First-principles data

Calculations on the V_Na^{0} defect in NaY2AgSe4 [No. 10] (supercell size: 32 atoms, reference: pure elements) with MACE-MPA-0+D3(BJ) (machine-learned potential) yield a defect formation energy of 2.31 eV.
With HSE06 hybrid DFT, we obtain for the (101) surface of Cu2ZrF8 [I422] (14.1 Å film) a maximum local spin moment of 0.841 Bohr magnetons.
With DFT (PBEsol), we obtain for V2MoO6(100) surface [No. 136] (film 9.3 angstroms in thickness) a magnetic moment per atom of 0.09 μB/atom.
Calculations on a sheet of ErSCl [Pmmn] (2 layers) with r2SCAN+D3(BJ) yield a conduction band minimum below the vacuum level of 6.10 eV.